Calculated properties

HSE gives neutral Cu at an interstitial site in SrPbSe<sub>2</sub> (strontium lead selenide) (R-3m) (supercell size: 28 atoms, reference: pure elements) (remark: doubtful: it includes the strain energy of another functional's geometry) a defect formation energy of 2.01 eV.

PET-OMAD-S (machine-learned potential) gives neutral antisite Mg on the Y sublattice in D019 Mg<sub>3</sub>Y (P6<sub>3</sub>/mmc) (yttrium-rich, 24 atoms/cell) a defect formation energy of 0.90 eV.

r²SCAN gives a neutral Ni vacancy (next to 2 Fe, 2 Mn and 8 Ni) in MnFeNi<sub>6</sub> intermetallic (P4/mmm) (supercell size: 32 atoms, reference: pure elements) (remark: doubtful: it includes the strain energy of another functional's geometry) a defect formation energy of 1.86 eV.

DFT-LDA predicts that neutral Ar at an interstitial site in CsAgZrF<sub>6</sub> (cesium silver zirconium fluoride) (P312) (supercell size: 27 atoms, reference: pure elements) (remark: doubtful: it includes the strain energy of another functional's geometry) has a defect formation energy of -0.09 eV.

r2SCAN+D3(BJ) predicts that neutral Cu at an interstitial site in La<sub>3</sub>SO<sub>3</sub> (R-3) (supercell size: 28 atoms, reference: pure elements) (remark: doubtful: the run may have ended in a false, metastable or unconverged electronic or spin state) has a defect formation energy of 0.99 eV.

r²SCAN predicts that a neutral Cu vacancy in BaSrCu<sub>2</sub>S<sub>2</sub>F<sub>2</sub> (P4mm) (supercell size: 32 atoms, reference: pure elements) has a defect formation energy of 0.28 eV.

PET-OMat-S (machine-learned potential) predicts that neutral antisite Sc on the Mg sublattice in MgScCrS<sub>4</sub> (magnesium scandium chromium sulfide) (Imma) (supercell size: 28 atoms, reference: pure elements) has a defect formation energy of -0.75 eV.

r²SCAN predicts that a neutral O vacancy (next to 2 Bi) in BaBi4O6Cl2 (I4/mmm) (26-atom cell, from the pure elements) (remark: doubtful: it includes the strain energy of another functional's geometry) has a defect formation energy of 2.30 eV.

mBEEF gives a neutral Mg vacancy (site 2 of 2) in Mg<sub>3</sub>Pt<sub>12</sub>Bi intermetallic (P4/mmm) (supercell size: 32 atoms, reference: pure elements) (remark: doubtful: it includes the strain energy of another functional's geometry) a defect formation energy of 3.75 eV.

DFT-LDA predicts that neutral F at an interstitial site in glaserite-type K<sub>3</sub>NaMo<sub>2</sub>O<sub>8</sub> (P-3m1) (supercell size: 42 atoms, reference: pure elements) (remark: doubtful: it includes the strain energy of another functional's geometry) has a defect formation energy of -1.41 eV.

DFT-LDA gives neutral antisite Cd on the Ga sublattice in CuCd<sub>2</sub>GaS<sub>4</sub> (copper cadmium gallium sulfide) (Cm) (supercell size: 32 atoms, reference: pure elements) (remark: doubtful: it includes the strain energy of another functional's geometry) a defect formation energy of 0.37 eV.

HSE predicts that neutral antisite Cd on the Te sublattice (site 2 of 3) in Mg<sub>2</sub>Cd<sub>3</sub>HgTe<sub>6</sub> (magnesium cadmium mercury telluride) (P-4m2) (supercell size: 24 atoms, reference: pure elements) (remark: doubtful: it includes the strain energy of another functional's geometry) has a defect formation energy of 4.14 eV.

r²SCAN predicts that neutral interstitial Br in CsGeBrI<sub>2</sub> (P1) (supercell size: 30 atoms, reference: pure elements) (remark: doubtful) has a defect formation energy of 0.01 eV.

HSE gives a neutral P vacancy in Ga<sub>3</sub>BN<sub>3</sub>P (P3m1) (supercell size: 32 atoms, reference: pure elements) (remark: doubtful: it includes the strain energy of another functional's geometry) a defect formation energy of 3.80 eV.

DFT-LDA predicts that a neutral Ga-on-In antisite (site 3 of 3) in In3Ga2Al3As8 (Cm) (48-atom cell, from the pure elements) (remark: doubtful: it includes the strain energy of another functional's geometry) has a defect formation energy of -0.25 eV.

r²SCAN gives a neutral Ti vacancy in In<sub>2</sub>TiO<sub>5</sub> (indium titanate) (Cmcm) (supercell size: 32 atoms, reference: pure elements) a defect formation energy of 13.03 eV.